Calculated properties

Calculations on Mg in place of one Ti atom 3.1 Å below the Si/Ti-terminated TiSi(210) surface (axes b < c < a) with rev-vdW-DF2 yield a height of the magnesium atom over the uppermost atoms of the pristine surface of -3.03 Å, a deviation of the magnesium atom from the regular lattice position of 0.12 Å, a minimum Mg–Si interatomic distance of 2.61 Å, a minimum Mg–Ti interatomic distance of 2.98 Å, a Mg Bader charge of 1.52 e and a Δr_max (host atoms) of 0.17 Å.
With rev-vdW-DF2, we obtain for Mg in place of one Si atom 5.1 Å below the Si-terminated C49-TiSi2(021) surface (axes a < c < b) (remark: the real surface would probably be partly covered by its own adatoms) a height of the magnesium atom over the uppermost atoms of the pristine surface of -5.08 Å, a deviation of the magnesium atom from the regular lattice position of 0.03 Å, a minimum Mg–Si interatomic distance of 2.59 Å, a minimum Mg–Ti interatomic distance of 2.74 Å, a Mg Bader charge of 1.43 e and a Δr_max (host atoms) of 0.13 Å.